{"formula": "Nb3WFe2", "sg": "P4/mmm", "case": "AFM stacking of FM (100) layers", "xc": "SCAN", "remark": "doubtful: it includes the strain energy of another functional's geometry", "total energy with respect to the ferromagnetically initialised solution [meV per Fe atom]": 27.65}
{"formula": "FeSnPb", "sg": "Ima2", "case": "spin polarization neglected", "xc": "DFT-LDA", "remark": "doubtful: it includes the strain energy of another functional's geometry", "total energy with respect to the ferromagnetically initialised solution [meV per Fe atom]": 1.76}
{"formula": "RaSrCaFeS6", "sg": "F-43m", "case": "AFM stacking of FM (111) layers", "xc": "r2SCAN meta-GGA", "remark": "doubtful: it includes the strain energy of another functional's geometry", "total energy with respect to the ferromagnetically initialised solution [meV per Fe atom]": 5.11}
{"formula": "FePt5", "sg": "Cmmm", "case": "AFM stacking of FM (110) layers", "xc": "N12", "remark": "doubtful: it includes the strain energy of another functional's geometry", "total energy with respect to the ferromagnetically initialised solution [meV per Fe atom]": 35.35}